Computed values

conversion of [Ti(OH)₄(H₂O)₂] to [Ti(NH₃)(OH)₄(H₂O)] in water with uptake of NH₃ and release of H₂O by PBE0-D3(BJ)/SMD//B3LYP-D4 with 12 explicit outer waters (remark: not checked against measurements, and ωB97M-V/SMD's mean absolute error on binding constants is 2.5 log units; a structure keeps a stray imaginary mode) => log10 of the equilibrium constant at 25 °C 4.6
CH₃C(CH₂)NCHCHNC(CH₃)CH₃ adsorbed on the (100) facet of NiAl with Al as the terminating layer by RPBE//rev-vdW-DF2 (remark: the same calculation in rev-vdW-DF2 missed its lab check) => formation energy (against CH4(g), NH3(g) and H2(g)) 8.41 eV
adatom of silicon on the C11b WSi₂(110) surface with a top layer of both silicon and tungsten, bulk-terminated surface by DFT (r2SCAN) (remark: not checked against measurements; this ideal face wouldn't be stable in equilibrium; may not be converged with the cell's size) => effective formation energy (against the bulk, stoichiometric crystal at 300 °C) -0.52 eV
α-quartz SiO₂(0001) with 9.7 geminal silanols per nm², one impact of a neutral 50 eV Ar atom, incident along the normal, aimed at a point 0.1 Å from the highest Si atom, on a line that passes 1.36 Å from O at the top and 1.42 Å from O 0.2 Å below the top, slab at 0 K, depths below the host's highest atom, negative above it by r2SCAN molecular dynamics (remark: one trajectory, not a mean) => depth of the projectile (at 0.8 fs) -3.02 Å, depth of the projectile (at 5 fs) -2.37 Å, depth of the projectile (at 9.2 fs) -1.73 Å, depth of the projectile (at 13.5 fs) -1.10 Å, depth of the projectile (at 19 fs) -0.42 Å, depth of the projectile (at 21.1 fs) -0.25 Å
Ta solute at the bcc Mo Σ17(530)[001] STGB, occupying Mo lattice sites, 3.46 solutes per nm² by DFT (r2SCAN) => shortest Ta-Mo distance 2.73 Å, shortest Ta-Ta distance 3.15 Å, Bader charge of the Ta solute 0.66 e, expansion normal to the boundary, relative to the clean one 0.05 Å
the reaction Al(C2H5)3* → Al(C2H5)2* + C2H5* on Al-terminated γ-TiAl(110) precovered with 8.8 CH3 per nm², 1.37 nm² cell by harmonic transition-state theory on optB88-vdW//rev-vdW-DF2 (remark: the same calculation in rev-vdW-DF2 missed its lab check on clean surfaces' barriers; the layer has a lower arrangement that the search missed; the surface itself rearranges; the search may have missed a lower arrangement of the layer; may include a further rebuilding of the surface; the layer is metastable; may be too fast, as any rise to the separated fragments isn't counted) => log10 of the reaction probability per collision from the gas (300 °C, if the layer doesn't block it) -15.8
clean (101̄0)-oriented GaN surface, I atom (bonded to Si, and to Ga of the surface; one of 2 alike) of intact adsorbed SiH2I2, coverage 1.01 × 10¹⁴ cm⁻² by HSE06 ΔSCF on r2SCAN+rVV10 geometries (remark: its lab check passed, but had no case like this; at best metastable, as a reacted form is lower) => core-level I 3d5/2 binding energy (from the vacuum level of the adsorbate-free surface, calibrated to one measured line) 626.44 eV
isolated O adatom on clean β-Mo₂N(001) by rev-vdW-DF2 (remark: not checked against measurements) => adsorption energy from the free atom (negative if bound) -6.313 eV
clean monoclinic HfO₂(001) surface, etch step Cl2(g) → Cl (on 1 Hf and 1 O) + Cl (on 2 Hf), with the surface's Hf-O formed, and Hf-O parted (Cl2 breaking its Cl-Cl bond), 1.06 nm² surface cell by RPBE//r2SCAN+rVV10 (remark: not checked against measurements; a barrierless path may exist; a higher saddle may lie on the way; the saddle covers only a later part of the step; the saddle covers only part of the step; the saddle may be that of another motion; the surface is metastable, as it has a lower form) => reverse barrier 0.20 eV
Si–O bond scission in aqueous Si(OH)₃-OSi(OH)₂F, a molecular model of SiO₂, by H2O with the aid of H₃PO₄, with 3 extra explicit water molecules and 1 M etchant, via an associative route by PBE0-D3(BJ)/SMD//B3LYP-D4 (remark: this method missed its lab check) => Gibbs energy of the reactant complex relative to the separated reactants (25 °C) -6.3 kJ/mol, Gibbs energy of the first transition state relative to the separated reactants (Si-O forms, 25 °C) 55.9 kJ/mol, Gibbs energy of the intermediate relative to the separated reactants (adduct, 25 °C) 51.6 kJ/mol, Gibbs energy of the second transition state relative to the separated reactants (Si-O breaks and 2 H transfers, 25 °C) 63.4 kJ/mol, Gibbs energy of the product complex relative to the separated reactants (25 °C) 13.8 kJ/mol
reaction Ti(CH3CH(CH3)O)4* → Ti(CH3CH(CH3)O)3(CH3C(CH3)O)* + H* on Si-terminated C54-TiSi2(111) precovered with 2.8 CH3CH(CH3)O per nm², surface cell area 1.82 nm² by r2SCAN+rVV10//rev-vdW-DF2 (remark: the same calculation in rev-vdW-DF2 missed its lab check on clean surfaces' barriers; the surface itself rearranges; the search may have missed a lower arrangement of the layer) => activation barrier from the adsorbed reactant 1.79 eV, energy of the transition state relative to the gas-phase reactant 0.74 eV
Co-Sn compound CoSn (P6/mmm), CoSn-type, (0001)[1̄21̄0] shear, other stress components relaxed by DFT (r2SCAN) (remark: run without spin, though a magnetic state lies lower at the highest stress) => volume change (at 21% shear strain) 2.2 %, volume change (at 24.5% shear strain) 2.9 %, volume change (at 28% shear strain) 3.5 %, volume change (at 31.5% shear strain) 4.3 %, volume change (at 35% shear strain) 4.9 %